Compound	Space group	Functional	Theoretical smallest direct gap [eV]
GeSi2N4	Cc	SCAN	3.825